First-principles data

r2SCAN-L gives a neutral Zr-on-Pd antisite in ZrIrPdAl in F-43m (32-atom cell, from the pure elements) a defect formation enthalpy ΔH_f of 1.2 eV.

GGA-PBEsol gives a neutral neptunium vacancy defect (Vac_Np) in cubic NpPd3 in #221 (32-atom cell, Pd-rich) a defect formation enthalpy ΔH_f of 0.5 eV.

SevenNet-0 (machine-learned potential) predicts that a neutral aluminum antisite on the gallium site (Al_Ga) in cubic ordered In0.125Ga0.75Al0.125N in #216 (32-atom cell, from the pure elements) has a defect formation enthalpy ΔH_f of -1.9 eV.

r²SCAN gives a neutral Te vacancy (site 6 of 9) in Zn10STe9 in P1 (40-atom cell, from the pure elements) a defect formation enthalpy ΔH_f of 3.2 eV.

OFR2 predicts that a neutral Ga vacancy in BaAu2GaSi in P4/nmm (30-atom cell, from the pure elements) (remark: doubtful: it includes the strain energy of another functional's geometry) has a defect formation enthalpy ΔH_f of 1.1 eV.

GGA-PBEsol gives neutral interstitial nitrogen (N_i) in tetragonal VSiSb in #129 (24-atom cell, from the pure elements) a defect formation enthalpy ΔH_f of 1.6 eV.

SevenNet-l3i5 (machine-learned potential) gives neutral interstitial nitrogen (N_i) in tetragonal Ag2Al5 in #139 (35-atom cell, Ag-rich) a defect formation enthalpy ΔH_f of -0.8 eV.

PET-OMat-S+D3(BJ) (machine-learned potential) predicts that a neutral zinc antisite on the cadmium site (Zn_Cd) (site 2 of 2) in orthorhombic Cd2ZnS3 in #31 (24-atom cell, from the pure elements) has a defect formation enthalpy ΔH_f of -0.3 eV.

PET-OMat-S (machine-learned potential) gives a neutral nickel antisite on the iron site (Ni_Fe) (next to 4 Fe, 4 Ni and 4 Pd) in tetragonal Fe3PtPdNi3 in #99 (32-atom cell, from the pure elements) a defect formation enthalpy ΔH_f of 0.0 eV.

BEEF-vdW predicts that a neutral nickel vacancy defect (Vac_Ni) (next to 6 Al and 2 Ti) in triclinic TiCoNi4Al4 in #1 (30-atom cell, from the pure elements) (remark: doubtful: it includes the strain energy of another functional's geometry) has a defect formation enthalpy ΔH_f of 1.3 eV.

r²SCAN predicts that a neutral boron vacancy defect (Vac_B) in orthorhombic Co5B2Si in #69 (32-atom cell, from the pure elements) has a defect formation enthalpy ΔH_f of 1.3 eV.

BLYP predicts that a neutral Rh vacancy (site 4 of 4) in Ir2Rh9Pt in P4/mmm (48-atom cell, from the pure elements) (remark: doubtful: it includes the strain energy of another functional's geometry) has a defect formation enthalpy ΔH_f of 0.4 eV.

HSE gives neutral interstitial carbon (C_i) in hexagonal HfTa2Nb3N6 in #187 (48-atom cell, from the pure elements) (remark: doubtful: it includes the strain energy of another functional's geometry) a defect formation enthalpy ΔH_f of 5.1 eV.

vdW-DF-C09 predicts that a neutral B interstitial in Ti3MoSi4 in Cmc21 (32-atom cell, from the pure elements) (remark: doubtful: it includes the strain energy of another functional's geometry) has a defect formation enthalpy ΔH_f of 1.0 eV.

optPBE-vdW gives a neutral tellurium vacancy defect (Vac_Te) (site 2 of 2) in hexagonal TiTe2 in #186 (24-atom cell, Te-rich) a defect formation enthalpy ΔH_f of 2.4 eV.

GGA-PBEsol gives a neutral Al vacancy in Pt8PdAl2 in P-1 (33-atom cell, from the pure elements) a defect formation enthalpy ΔH_f of 3.4 eV.